First-principles data

HSE06 on r²SCAN+rVV10 geometries predicts that an unsupported (110) nanosheet comprising 8 cationic layers of m-HfO2 (P21/c) (after in-plane lattice relaxation, areas referred to the as-cut slab, bare surfaces) (remark: not checked against measurements; the k-mesh can miss a band edge) has an electron affinity from the bulk CBM, averaged over both surfaces of 1.25 eV.
one-shot HSE06 on r²SCAN+rVV10 orbitals and geometries predicts that an isolated slab with 4 metal-atom layers built from bulk ferroelectric Pca21 ZrO2 in the (100) orientation (polar axis ∥ c, surface O-to-F exchange (2 F per O) at a coverage of 2 exchanged O per 26 Å² on each face) (remark: not checked against measurements; the k-mesh can miss a band edge) has an electron affinity from the bulk CBM, averaged over both surfaces of 4.53 eV.
HSE06 on r²SCAN+rVV10 geometries predicts that an isolated slab with 6 metal-atom layers built from bulk ferroelectric Pca21 Hf0.5Zr0.5O2 in the (110) orientation (adsorbate-free, polar along c, Hf and Zr ordered in alternate layers) (remark: not checked against measurements; the k-mesh can miss a band edge) has an electron affinity from the bulk CBM, averaged over both surfaces of 1.12 eV.
one-shot HSE06 on r²SCAN+rVV10 orbitals and geometries predicts that a free-standing (110)-cut membrane of rutile-structured SnO2 (P42/mnm) comprising 4 cationic layers (2×1 supercell, 2 × (NH substituted for O) per 43 Å² cell on each surface) (remark: not checked against measurements; sensitive to the arrangement of H; a one-shot gap may be too wide; the k-mesh can miss a band edge) has an electron affinity E_vac − EC (avg. of both sides) of 4.36 eV and a calculated Eg (counting any surface states) of 2.32 eV.
one-shot HSE06 on r²SCAN+rVV10 orbitals and geometries predicts that a suspended 3-cation-layer-thick TiO2 membrane cut parallel to the (100) plane of anatase (I41/amd) (clean slab) (remark: not checked against measurements; it may have no barrier to the lower form; one-shot gaps come out too wide in this compound; only metastable; the k-mesh can miss a band edge) has an electron affinity from the bulk CBM, averaged over both surfaces of 3.70 eV.
one-shot HSE06 on r²SCAN+rVV10 orbitals and geometries predicts that the 4-cation-layer free-standing (10-10) slab of hexagonal wurtzite ZnO (P63mc) (clean slab) (remark: not checked against measurements; the k-mesh can miss a band edge) has an electron affinity from the bulk CBM, averaged over both surfaces of 4.79 eV.